Simulation summary

InTc2Hf3 in No. 123 by r2SCAN -> energy of formation -0.5 eV per atom
Fe4CaB4 in No. 86 by r2SCAN+rVV10 -> energy of formation -0.3 eV per atom
t-VLaO4 by r2SCAN+rVV10 -> energy of formation -3.3 eV per atom
AcCN2Cl in No. 11 by HSE06 -> energy of formation -1.4 eV per atom